trigonal Ir2In3 (space group P-3m1)
functional: HSE06
C33: 279.0 GPa
C44: 50.88 GPa
νH: 0.333
polycrystalline longitudinal sound velocity: 4.261 km s⁻¹
transverse sound velocity vt of the polycrystalline aggregate: 2.134 km s⁻¹
Debye characteristic temperature from elastic data: 265.6 K

rhombohedral Na2PbHgCl6 (space group R3)
functional: PBEsol
C33: 34.86 GPa
C44: 8.69 GPa
frequency of the highest optical mode at Γ in the computed cell: 238.6 cm-1
νH: 0.372
polycrystalline longitudinal sound velocity: 2.968 km s⁻¹
transverse sound velocity vt of the polycrystalline aggregate: 1.340 km s⁻¹